Computed values

r2SCAN+U predicts that CeZrMoO₆ (space group P4₂nm) has an electron density of states mass of 35 m_e, an effective density of conduction states at 300 K of 5.3e+21 per cm³, a distance to the next conduction band of its spin of 0.00 eV, a distance to the conduction bottom of the other spin of 0.15 eV, a hole mass of 5.0 m_e and a hole density of states mass of 5.9 m_e.
r2SCAN gives Nb₂O(PO₄)₂ (space group Cmce) a shear modulus of 70.1 GPa, a Young's modulus of 184 GPa, a Poisson ratio of 0.32, a density of 3.96 g/cm³, a hydrostatic bulk modulus of 164 GPa and a universal anisotropy index of 0.93.
r2SCAN predicts that Cr₂Pd₆Cu (space group Fmmm) has an electrons per atom (filled shells, Cr 3d) of 4.8, a band centre from the Fermi level (filled shells, Cr 3d) of -1.95 eV, an electrons per atom (filled shells, Pd 4d) of 9.3, a band centre from the Fermi level (filled shells, Pd 4d) of -2.87 eV, an electrons per atom (filled shells, Cu 3d) of 9.7 and a band centre from the Fermi level (filled shells, Cu 3d) of -2.43 eV.
r2SCAN gives CaCu3P2 (space group C2/m) a states at the Fermi level of 0.17 per eV per atom.
r2SCAN predicts that BaIrCuZn (space group R3m) has a bulk modulus of 70 GPa.
r2SCAN gives Ti₃O₃N₂ (space group Cm) a gap slope with pressure of 3.6 meV/GPa, a calculated gap slope with log volume of -0.73 eV, a calculated least direct gap slope with log volume of -0.69 eV and a hydrostatic bulk modulus of 203 GPa.
r2SCAN predicts that La₃Os₂O₁₀ (space group C2/m) has a mean Bader charge (La) of 2.23 e, a mean Bader charge (Os) of 2.31 e and a mean Bader charge (O) of -1.13 e.
r2SCAN+rVV10 gives Li₂CaZrCl₈ (space group P1̄) an electrons per atom (filled shells, Zr 4d) of 2.4, an electrons per atom (filled shells, Cl 3p) of 5.6 and a band centre from the valence band top (filled shells, Cl 3p) of -1.42 eV.